At the r2SCAN level, monoclinic BiYLaSe (Cm) shows an a-axis lattice constant of 7.621 Å, a b-axis lattice constant of 4.395 Å, a c of 7.613 Å, a ρ of 7.126 g/cm3, a mean nearest-neighbour (NN) spacing of 3.045 Å and a mean separation ⟨d⟩ between selenium and its 6 closest neighbors of 3.043 Å.

At the r2SCAN level, orthorhombic Sn3Ge5 (Pmm2) shows an a-axis lattice constant of 4.237 Å, a b-axis lattice constant of 8.515 Å, a c of 6.047 Å, a ρ of 5.474 g/cm3 and a mean nearest-neighbour (NN) spacing of 2.553 Å.